compound & space group & system & theory & result & experiment \\
\hline
Bi₂FInO₄ & #12 & - & hybrid DFT (HSE06) & lattice constant a 10.71 Å; lattice constant b 3.419 Å; lattice constant c 6.840 Å; density 9.044 g/cm³; mean distance to the nearest neighbour 2.264 Å; β of the conventional cell 115.4 ° & - \\
Cs3Au2Br & P4/mmm & - & hybrid DFT (HSE06) & lattice constant a 4.372 Å; lattice constant c 13.21 Å; density 5.741 g/cm³; mean distance to the nearest neighbour 3.779 Å; shortest distance between two atoms 3.770 Å & - \\
Ir2CoAl4 & R-3m & - & DFT (r2SCAN) & lattice constant a 4.161 Å; lattice constant c 19.98 Å; density 9.168 g/cm³; mean distance to the nearest neighbour 2.503 Å; shortest distance between two atoms 2.480 Å & - \\
ZnSe (zinc selenide) & - & Ni replacing Zn (Ni_Zn), 6.25% Ni doping & DFT (r2SCAN) & lattice constant a 5.653 Å; mean distance from the doped site to its 4 nearest neighbours 2.387 Å; change in volume per atom -0.661 % & - \\
Ag₆CaY₂ & #191 & - & DFT (r2SCAN) & lattice constant a 8.198 Å; lattice constant c 3.440 Å & - \\
In6Ga2As5Sb3 & Pm & Si substituting for As (site 3 of 5), 1 in 10 & DFT (r2SCAN) & lattice constant a 8.708 Å; lattice constant b 4.320 Å; lattice constant c 12.44 Å; mean distance from the doped site to its 4 nearest neighbours 2.585 Å; change in volume per atom -0.535 % & - \\
BaBiF₂Sr & #107 & - & DFT-PBEsol & lattice constant a 4.127 Å; lattice constant c 14.79 Å; density 6.221 g/cm³; mean distance to the nearest neighbour 2.724 Å; shortest distance between two atoms 2.456 Å & - \\
Sn8GeSi7 & P-4 & Ga substituting for Sn (site 2 of 4), 1 in 16 & DFT (r2SCAN) & lattice constant a 5.968 Å; lattice constant c 12.03 Å; mean distance from the doped site to its 4 nearest neighbours 2.561 Å; change in volume per atom -1.335 % & - \\
Mo₅Nb & #12 & - & DFT (r2SCAN) & lattice constant a 9.509 Å; lattice constant b 4.489 Å; lattice constant c 5.500 Å; density 9.924 g/cm³; mean distance to the nearest neighbour 2.737 Å; β of the conventional cell 125.3 ° & - \\
AgCNS & C2/c & Sb substituting for S, 1 in 8 & DFT-PBEsol & lattice constant a 8.961 Å; lattice constant b 8.137 Å; lattice constant c 7.862 Å; mean distance from the doped site to its nearest neighbour 2.105 Å; change in volume per atom 2.682 % & - \\
As₂BCs₃ & #15 & - & hybrid DFT (HSE06) & lattice constant a 10.14 Å; lattice constant b 9.997 Å; lattice constant c 10.12 Å; density 3.862 g/cm³; mean distance to the nearest neighbour 2.688 Å; β of the conventional cell 110.2 ° & As2BCs3 (phase not stated): density 3.929 g/cm³ (monoclinic, calculated from X-ray cell) \\
Sc5Ge3 & P63/mcm & Mo substituting for Sc (8-fold site), 1 in 20 & DFT (r2SCAN) & lattice constant a 7.935 Å; lattice constant c 5.812 Å; mean distance from the doped site to its 8 nearest neighbours 2.783 Å; change in volume per atom -1.848 % & - \\